First-principles data

Ni5SiSb (space group P4/mmm) | DFT-r2SCAN | volume-normalized absorption cross section of a small nanosphere in water (400–700 nm): 21 μm²/μm³ | volume-normalized absorption cross section of a small nanosphere in water (700–1350 nm): 4.6 μm²/μm³
SrFe2P2 (space group I4/mmm) | DFT-r2SCAN | ⟨V_Bader⟩(Sr): 18.5 Å3 | ⟨V_Bader⟩(Fe): 11.9 Å3 | ⟨V_Bader⟩(P): 23.1 Å3
ScCo2RhB (space group P4/mmm) | DFT-r2SCAN | incompressibility: 174 GPa
Ba4SbAsO (space group I4mm, #107) | r²SCAN+rVV10 | C11: 68.5 GPa | C12: 27.2 GPa | C13: 23.6 GPa | C33: 65.7 GPa | C44: 17.8 GPa | C66: 24.9 GPa